Mg2CdZn2Se5 in R3m, +0.5% biaxial strain in the (0001) plane by r2SCAN meta-GGA -> lattice parameter a 4.165 Å, c 50.87 Å, crystal density 4.476 g/cc, average nearest-neighbour interatomic distance 2.518 Å, shortest Se nearest-neighbour distance 2.450 Å, largest Se–ligand distance in the first coordination shell 2.644 Å
Sc$_2$InN$_3$ in Immm, [100] axis strained uniaxially by +1% by r2SCAN meta-GGA -> lattice parameter a 3.270 Å, b 4.552 Å, c 9.636 Å, crystal density 5.713 g/cc, average nearest-neighbour interatomic distance 2.248 Å, shortest Sc nearest-neighbour distance 2.233 Å
In$_7$N$_3$As$_3$Sb in Imm2, [001] axis strained uniaxially by -2.4% by r2SCAN meta-GGA -> lattice parameter a 4.068 Å, b 4.076 Å, c 38.44 Å, crystal density 6.213 g/cc, average nearest-neighbour interatomic distance 2.411 Å, shortest N nearest-neighbour distance 2.216 Å
Al$_2$BP$_3$ in P3m1, [0001] axis strained uniaxially by +2% by r2SCAN meta-GGA -> lattice parameter a 3.638 Å, c 9.306 Å, crystal density 2.455 g/cc, average nearest-neighbour interatomic distance 2.182 Å, shortest B nearest-neighbour distance 1.992 Å, largest B–ligand distance in the first coordination shell 2.195 Å